First-principles data

## monoclinic hafnia in No. 14, In$_\text{Hf}$-Si$_\text{Hf}$ pair, charge 0, spin 1/2, about C1 symmetry, nucleus: Hf with 7 O at 2.05 to 2.23 Å, 3.1 Å from the atom with the most spin
HSE results
remark: a lower, rearranged state exists; the isotropic part lacks core polarization
smallest-magnitude principal value of the ¹⁷⁷Hf hyperfine tensor: -8.39 MHz
¹⁷⁷Hf A-tensor eigenvalue of intermediate magnitude: -8.52 MHz
largest-magnitude principal value of the ¹⁷⁷Hf hyperfine tensor: -9.76 MHz